Computed values

- C2H10AlB5N2O10 (Pc): r2SCAN+rVV10 hole effective mass perpendicular to the bc plane 32 mₑ
- CrTeSe4 (P2/m): r2SCAN+rVV10 stiffness matrix element C44 45.5 GPa, stiffness matrix element C55 16.8 GPa, stiffness matrix element C66 10.0 GPa, stiffness matrix element C15 -0.9 GPa, stiffness matrix element C25 -6.8 GPa, stiffness matrix element C35 5.1 GPa
- Zr3TaS8 (R-3m): r2SCAN+rVV10 formation energy from the elements -1.61 eV atom⁻¹
- Sr3La3Sn4 (Amm2): r²SCAN slope of ln(magnetic moment) vs. ln(volume) 1.10, incompressibility K 42.1 GPa
- Ba2Pd6SiP (R-3m): r²SCAN stiffness matrix element C11 146 GPa, stiffness matrix element C12 78.3 GPa, stiffness matrix element C13 80.8 GPa, stiffness matrix element C33 135 GPa, stiffness matrix element C44 25.8 GPa, stiffness matrix element C14 -9.0 GPa
- AgCuTiTe3 (C2/m): r2SCAN+rVV10 compression modulus 47 GPa
- Y6Rh2S (P21/c): r²SCAN EFG tensor eigenvalue Vzz for Rh 10.5 ×10²¹ V/m², Rh-site field-gradient asymmetry parameter 0.69, EFG tensor eigenvalue Vzz for S -1.29 ×10²¹ V/m², S-site field-gradient asymmetry parameter 0.71, absolute value of eQV_zz/h at the sulfur nucleus 2.16 MHz, highest zero-field quadrupole resonance frequency of the S nuclei 1.17 MHz
- RbKGeSeS2 (C2/m): r2SCAN+rVV10 Bader volume averaged over Rb sites 29.5 Å3, Bader volume averaged over K sites 21.9 Å3, Bader volume averaged over Ge sites 14.0 Å3, Bader volume averaged over Se sites 42.7 Å3, Bader volume averaged over S sites 36.2 Å3
- C8H8S4 (P21/c): r2SCAN+rVV10 electron effective mass at 2° from the normal to the ab plane 2.3 mₑ, effective electron mass in the b direction 2.4 mₑ, electron effective mass me* at 2° from a 5.5 mₑ
- Ca6MgAl (I4/mmm): r²SCAN perceptual lightness L* 82, CIELAB a* 5, colour coordinate b* 11, CIE 1976 a,b chroma 12
- Ba2MnO4 (Pnma): r2SCAN+U Bader volume averaged over Ba sites 23.4 Å3, Bader volume averaged over Mn sites 8.5 Å3, Bader volume averaged over O sites 15.3 Å3
- CsNiAsO4 (R-3): r2SCAN+U VB1–VB2 splitting in the spin channel of the VBM 0.00 eV
- C6H16Cl6HfN2S2 (P21/c): r2SCAN+rVV10 mean Bader effective charge QB of N -1.30 e, mean Bader effective charge QB of H 0.10 e, mean Bader effective charge QB of Hf 2.51 e, mean Bader effective charge QB of C 0.35 e, mean Bader effective charge QB of S 0.25 e, mean Bader effective charge QB of Cl -0.69 e
- Rb2NaUBr6 (P21/c): r2SCAN+U atomic volume 36.5 Å³ per atom
- Ca3Rh2Zn (R-3c): r²SCAN spectral extent of optical hyperbolicity 0.00 eV, mean ε2 over 800–2500 nm (interband only, no Drude term) 12
- La8IrAl2 (C2/m): r²SCAN ωp 2.39 eV, Fermi-surface rms average of vF 2.76 ×10⁵ m/s, interconnect figure of merit ρλ 25.2 ×10⁻¹⁶ Ω m², smallest intraband plasma frequency 2.05 eV, plasma frequency along the direction where it is highest 2.74 eV, ρλ product along the best axis 20.2 ×10⁻¹⁶ Ω m²
- CuPuF6 (P-1): r2SCAN shifted to the HSE06 gap lowest photon energy with direct absorption coefficient α_dir ≥ 1 μm⁻¹ 3.53 eV, calculated absorption onset energy minus bandgap 0.09 eV, lowest photon energy with direct absorption coefficient α_dir ≥ 10 μm⁻¹ 4.16 eV, coefficient of direct absorption for 589 nm light 0.00 per μm, photovoltaic efficiency limit of a 0.5 μm film from direct optical transitions 1.1 %
- Zr5AgIn4 (P4/mmm): r²SCAN real permittivity ε′ at 633 nm 2.6, imaginary part of the dielectric constant at a wavelength of 633 nm 16
- C16H12Mn3N2O16 (P-1): r2SCAN+rVV10 rate of change of the band gap with pressure -162 meV/GPa, calculated band gap volume deformation potential 5.17 eV, calculated logarithmic volume derivative of the minimum direct bandgap 5.13 eV, slope of ln(magnetic moment) vs. ln(volume) 0.01, incompressibility K 31.8 GPa
- CsCuF6 (R-3m): r²SCAN atomic volume 16.9 Å³ per atom
- LaPt2Zn2 (P4/mmm): r²SCAN compression modulus 120 GPa
- Ba2In2Si3O10S (Pca21): r2SCAN shifted to the HSE06 gap lowest photon energy with direct absorption coefficient α_dir ≥ 1 μm⁻¹ 5.11 eV, calculated absorption onset energy minus bandgap 0.66 eV, lowest photon energy with direct absorption coefficient α_dir ≥ 10 μm⁻¹ 5.77 eV, coefficient of direct absorption for 589 nm light 0.00 per μm, photovoltaic efficiency limit of a 0.5 μm film from direct optical transitions 0.0 %
- Ag2CrS2F (P-3m1): r2SCAN shifted to the HSE06 gap ordinary refractive index at 589 nm 4.21, refractive index along the c axis at 589 nm 3.31
- MgNi2In2 (P-3m1): r²SCAN (remark: metallic, and in good metals electrons carry most of the heat) Pugh's ratio B/G 1.93, speed of sound (longitudinal) 4.77 km s⁻¹, S-wave velocity VS 2.64 km s⁻¹, average speed of sound 2.94 km s⁻¹, ΘD 340 K, minimum lattice thermal conductivity κ_min 0.84 W m-1 K-1